Calculations on a C atom (bonded to 3 H and C) of intact adsorbed BuPO3H2 on amorphous SiO2 surface at a coverage of 4.1 F atoms per nm² (0.69 nm⁻² coverage) with HSE06 ΔSCF on r2SCAN+rVV10 geometries (remark: not checked against measurements; one small patch, and a learned potential made the glass; the surface is metastable, as it has a lower form) yield a core-level C 1s binding-energy shift (relative to C bonded to 3 H and C in gaseous BuPO3H2) of 0.00 eV.

Calculations on an unsupported (010) nanosheet comprising 6 cationic layers of orthorhombic Pca21-ZrO2 (polar along c, 1 × (2 N in place of 3 O) on each face of the 27 Å² cell) with one-shot HSE06 on r2SCAN+rVV10 orbitals and geometries (remark: not checked against measurements; the bare film is only metastable) yield a reaction energy per 3 O replaced by 2 N in the bare film, consuming NH3 and releasing H2O (negative if favorable) of 4.477 eV and an IE shift vs. bare film (from bulk Ev, avg. of both faces) of -1.63 eV.

Calculations on the reaction Ni(EtCp)2(g) + 2 SiH3CH3(g) → NiSi2(s) + 2 cyclo[C(CHCH3)CHCHCHCH](g) + 3 H2(g) + 2 CH4(g) with ωB97M(2) with measured sublimation enthalpies and rev-vdW-DF2's formation energy of the solid (remark: the same calculation in ωB97M-V missed its lab check) yield a reaction enthalpy ΔH at T = 298 K of 0.68 eV.

Calculations on antipolar orthorhombic (Pbca) Hf0.5Zr0.5O2 with Sr on 3.12% of the cation sites and compensating vacancies on 1.56% of the O sites (clamped to the polar phase's (111) plane at +3% biaxial strain, in its own lowest orientation, one quasi-random Zr16Hf15SrO63 cell) with r2SCAN+rVV10 (remark: not checked against measurements) yield a shortest pseudocubic lattice parameter of 5.108 Å, an intermediate pseudocubic lattice constant of 5.147 Å and a longest pseudocubic lattice constant of 5.319 Å.